Simulation summary

According to r2SCAN+rVV10, the band of the twist of SiH2 bonded to Cl and Ge (one mode per cell) at the reacting site after the step SiH2Cl2(g) → SiH2Cl* + Cl* (at two bonded surface atoms (bare Si and bare Ge)) on otherwise H-saturated Si(110) surface (lateral cell size 1.3 nm²) (remark: the product may have lower forms) has a harmonic wavenumber of 709 cm-1 and an ω_harm (D in place of H) of 505 cm-1.
At the r2SCAN+rVV10//rev-vdW-DF2 level, the reaction Co(acac)2* → Co(CH3C(O)CHC(CH2)O)(acac)* + H* on Co/Si-terminated CoSi(100) precovered with 2.6 N(CH3)2 per nm² (1.56 nm² cell, acac: acetylacetonate) (remark: the same calculation in rev-vdW-DF2 missed its lab check on clean surfaces' barriers; the energy of spin polarization is rev-vdW-DF2's; the slab's lower magnetic state isn't used; may be off by tenths of an eV, from the treatment of spin; may be bound too weakly, as this method favours another spin) shows a barrier height from the adsorbed reactant to the transition state of 0.70 eV.
According to PBEsol on r2SCAN geometries, dissolved Sc in Ta4N5 (space group I4/m, tetragonal) (rich limits from the elemental reference phases or the onset of spontaneous vacancy formation, neglecting secondary compound phases) (remark: not checked against measurements; this route is in doubt) has an equilibrium Ea for interstitial diffusion from the ground-state site, Ta-rich of 5.64 eV and an equilibrium Ea for interstitial diffusion from the ground-state site, N-rich of 8.15 eV.
According to r2SCAN+rVV10, a 6-atom Sn cluster on bare CoSi2(111), ending in a Si-Co-Si trilayer (unreacted with the surface) (remark: this method missed its lab check; a larger cell may hold a lower, longer shape) has a heaped or upright form energy, taken relative to the flat-lying form of 0.83 eV.
According to r2SCAN, an O atom (bonded to 1 In and 2 Ga; 2.38 Å from the defect) at an O vacancy with one H 2.9 Å away (charge -1; as H on metal; the missing O was bonded to 4 Ga; the metals nearest to the vacant site are Ga at 1.4 Å, Ga at 1.5 Å, Ga at 2.4 Å, Ga at 3.5 Å and Ga at 3.8 Å) in amorphous indium gallium oxide with an atomic In:Ga ratio of 1:5 (remark: such values missed their lab check; a learned potential made the glass; metals trap two of the electrons, and in HSE06 such forms are almost never as stable as charge +1) has a ¹⁷O quadrupolar coupling constant C_Q of 4.89 MHz and a ηQ of 0.72.
According to rev-vdW-DF2, the reaction NiCp(NO)* → Ni(cyclo[CCHCHCHCH])(NO)* + H* on Si-terminated NiSi2(111) precovered with 7.8 H per nm² (simulation cell of 1.15 nm² in the surface plane) (remark: the surface itself rearranges; the layer rearranges into a higher form than its reference, and a lower one may exist) has a C–H distance in the transition state, breaking bond of 1.51 Å, a magnitude of the imaginary frequency at the transition state in the rigid-slab approximation of 1333 cm-1, a net Bader charge of the adsorbate at the transition state of -2.15 e and a ZPE(TS) − ZPE(reactant state) of -0.18 eV.
At the r2SCAN+rVV10 level, MeOH adsorbed on 4H-SiC(000-1), with one H on each top C atom (intact molecule, surface coverage 1.02 nm^-2) shows a Bader charge on the adsorbate (net, positive for electron loss) of -0.02 e and an adsorption-induced change in vacuum level, ΔE_vac of 0.35 eV.
According to optB88-vdW//rev-vdW-DF2, NH2 on Ru(10-15) in the presence of preadsorbed acac (1.8 ligands/nm²) (1.69 nm² cell, acac: acetylacetonate) (remark: the same calculation in rev-vdW-DF2 missed its lab check on clean surfaces) has an energy of formation from NH3(g) and H2(g) of -1.28 eV.
At the B2GP-PLYP-D3(BJ)//ωB97X-D3(BJ) level, gaseous PCl2(NiPr2) (name: dichloro(diisopropylamino)phosphine) (remark: not checked against measurements; the ion is at best metastable) shows an adiabatic ionization energy of 8.29 eV.
At the PBE0-D3(BJ)//ωB97X-D3(BJ) level, the gas-phase ion-pair formation e⁻ + Sn(tBu)(NMe2)3 → Sn(tBu)(NMe2)2⁻ + NMe2⁺ (rearranged) + e⁻ (remark: not checked against measurements) shows a thermodynamic threshold (T = 0 K) of 6.29 eV.
At the PBEsol on HSE06 geometries level, La on Zr's site next to W on Hf's site in HfZrO4 (space group Pc) (polar orthorhombic phase, Hf and Zr in alternate (001) planes, charge -3, spin 1, about C1 symmetry, nucleus: O with 2 Zr at 2.00 to 2.10 Å and 1 W at 2.07 Å, 2.07 Å from the atom with the most spin) (remark: the sign means little, as η is near 1) shows an e²qQ/h for ¹⁷O of 1.74 MHz.
At the LAK on r2SCAN geometries level, Bi-doped ZnO (P63mc, 2.78% of Zn sites substituted, 1.2×10²¹ cm⁻³) (periodic dopants in the neutral charge state, lattice vectors of the r2SCAN-relaxed undoped host, spin-orbit effects omitted) (remark: not checked against measurements) shows a rigid-band EF − E_CBM of the pure host at equal electron concentration of 1.181 eV and a rigid-band DOS at EF of the host at the same n-type carrier concentration of 2e+21 per eV per cm³.